Formula  Case  Theory  Remark  Quadrupole coupling C_Q of ¹⁷O [MHz]
amorphous InGaZnO4 of low density (4.75 g/cm³)  O atom (bonded to 1 In, 1 Ga and 1 Zn at 1.81 to 2.09 Å), defect-free, quenched sample 6  r2SCAN with semicore states  such values missed their lab check; a learned potential made the glass  4.51